DD-PBE0 on HSE06 geometries predicts that Cu on Zn's site next to S on O's site in wurtzite ZnO in P63mc (charge +1, spin 1, about Cs symmetry, nucleus: Cu with 3 O at 1.88 to 1.90 Å and 1 S at 2.24 Å, part of the defect and with the most spin) (remark: not checked against measurements) has a ⁶³Cu quadrupole coupling constant CQ of -28.4 MHz.